Computed values

orthorhombic MgCd2ZnO4 [Amm2] by DFT-PBEsol -> volume 13.9 Å^3/atom